First-principles data

The band of the O-H stretch of weakly hydrogen-bonded OH bonded to three Zn (one mode per cell) at the reacting site after the step O-H* + SiMe3(NMe2) → O-SiMe3* + HNMe2 on hydroxylated wurtzite ZnO(0001), with 5.6 bridging OH per nm² (1.1 nm² cell) was studied in r2SCAN+rVV10 (remark: such values missed their lab check in r2SCAN+rVV10; the slab has an unscreened polarization field; the product may have lower forms), where its ω_harm equals 3808 cm^-1 and its harmonic wavenumber with deuterium substituted for hydrogen equals 2773 cm^-1.
Within rev-vdW-DF2, the surface step Al(acac)(CH3)* → Al(CH3)* + acac* on Ni2Al3(10-11), Al-terminated slab (acac: acetylacetonate) (remark: this method puts whole depositions too far uphill) is found to have a reaction energy with each species adsorbed separately of 0.26 eV.
A Zn atom (bonded to 3 O; to 4 O without the defect; 2.61 Å from the defect) at an O vacancy with one H 2.6 Å away (charge +1; as H on metal; the missing O was bonded to 1 In and 3 Zn; the metals nearest to the vacant site are Zn at 2.4 Å, Zn at 2.6 Å, Zn at 2.7 Å, In at 2.9 Å and Zn at 3.1 Å) in amorphous In-Zn oxide (In:Zn = 1:5) was studied in LAK on r2SCAN geometries (remark: such values missed their lab check; a learned potential made the glass; includes a lasting rearrangement of the glass), where its C_Q (e²qQ/h) of ⁶⁷Zn equals 56.9 MHz.
interstitial O near the interface of amorphous Al2O3 on amorphous SiO2 (5.5 Å into the amorphous SiO2 from interface 1, bonded to 2 Si at charge +1, bonded to 2 Si at charge -2) was studied in TASK (remark: one site in one model; a metastable level in HSE06; includes a wider rearrangement of the stack; the defect moves or rebonds away from this site; not converged with the cell's size; its depth differs with its charge; the same calculation in HSE06 missed its lab check), where its (0/-1) charge transition level above the a-Al2O3 VBM equals 1.07 eV.
Within HSE06, the germanium-nitrogen pair (GeZr–NO) in monoclinic ZrO2 (charge 0, spin 1/2, on the O site with 3 Zr at a mean 2.09 Å, about C1 symmetry, nucleus: Zr with 6 O at 2.05 to 2.31 Å and 1 N at 2.25 Å, 2.25 Å from the atom with the most spin) (remark: this charge is never the stable one; the isotropic part is numerically unsure by about 3 MHz; the isotropic part lacks core polarization) is found to have a smallest-magnitude principal value of the ⁹¹Zr hyperfine tensor of 13.0 MHz, a zirconium-91 principal hyperfine coupling (intermediate in magnitude) of 13.7 MHz and a largest-magnitude principal value of the ⁹¹Zr hyperfine tensor of 15.6 MHz.
The etch step *NbF3 + *F → NbF4(g) (the Nb is an adatom, and takes F from the terrace) on Nb(110) with its terrace covered by 0.8 F per nm² (1.23 nm² cell) was studied in r2SCAN+rVV10 (remark: not checked against measurements; a higher saddle may lie on the way), where its energy barrier equals 0.41 eV and its reverse reaction barrier with the products still adsorbed equals 0.31 eV.
Within HSE06, the magnesium-phosphorus pair (MgGa–PN) in wurtzite GaN [P6_3mc] (charge 0, spin 1/2, about C3v symmetry, nucleus: N with 4 Ga at 1.95 to 1.96 Å, 3.26 Å from the atom with the most spin, mean of 3 alike) is found to have a ¹⁴N isotropic hyperfine coupling constant of 5.18 MHz, a ¹⁴N anisotropic hyperfine constant b (A∥ = a + 2b) of 2.51 MHz, a ¹⁴N nuclear quadrupole coupling constant of 0.36 MHz, an EFG asymmetry parameter η of 0.17, a net spin within the atom's Voronoi cell of 0.046 electrons and a net s-electron spin within the atom's projector augmented-wave sphere of 0.002 electrons.
Within r2SCAN ΔSCF, an O atom (neighbours Ga at 1.82 Å (which has 4 O), Zn at 1.96 Å (4 O), Zn at 1.97 Å (4 O)) in gallium zinc oxide (amorphous, 1 Ga per 5 Zn) (defect-free, quenched sample 4) (remark: not checked against measurements; a learned potential made the glass) is found to have an O 1s core-level shift (CLS) from the mean O binding energy in the pristine film of -0.01 eV.
Within r2SCAN molecular dynamics, the recoil ejection of Cl from the surface of initially bare amorphous InGaZnO4, then modified (added HCl: 6.0 per nm²) (kick along the outward normal to the Cl atom, which has 1 Cl-Zn bond to the surface and lies 0.59 Å below the highest atom, 1.16 nm² cell at 0 K, one trajectory after a recoil of 5.093 eV) (remark: a learned potential made the glass) is found to have a maximum restoring force on the Cl atom of 1.88 eV/Å, a vertical distance risen by Cl at the point of strongest force of 1.03 Å, a trajectory angle to the surface normal upon detachment of the chlorine of 26 degrees, a parallel kinetic energy E∥ of Cl on clearing the surface of 0.21 eV, an instantaneous kinetic energy of the substrate atoms as the Cl breaks clear of 0.31 eV and a max. displacement in the slab as the Cl gets clear of 1.49 Å.
A bromine atom occupying an arsenic lattice site in luzonite Ga<sub>0.75</sub>Al<sub>0.25</sub>As [P-43m, No. 215] (alloy with ordered site occupancies) was studied in HSE06, where its (2+/0) thermodynamic transition level above the valence band edge equals 1.45 eV and its (2+/0) thermodynamic transition level below the conduction band edge equals 0.22 eV.
solid Fe(C10H12O)(CO)3 (C10H12O has SMILES CC(=O)C=CC1=CCCC=C1) (molecular crystal, space group P21/c, 4 formula units per primitive cell) was studied in PBE0-D4//rev-vdW-DF2 (remark: the same calculation in rev-vdW-DF2 missed its lab check on differences between like compounds; melting and decomposition are ignored; this method overstates metal-organics' vapor pressures, on average over tenfold), where its log10 vapour pressure (Pa) at 25 °C equals 0.2, its log10 vapour pressure (Pa) at 75 °C equals 2.6, its log10 vapour pressure (Pa) at 125 °C equals 4.4, its log10 vapour pressure (Pa) at 175 °C equals 5.8 and its sublimation temperature at 1 Torr vapor pressure equals 336 K.
wurtzite AlN alloyed with Y at 33.3% of the cation sites ((0001) film at 0% biaxial strain, one quasi-random Al32Y16N48 cell, uniform polarization reversal through the layered hexagonal structure) was studied in PBEsol (remark: not checked against measurements), where its ΔEsw (switching barrier) equals 295.8 meV per formula unit and its E_reversed − E_initial (dopants fixed in place) equals 1.2 meV per formula unit.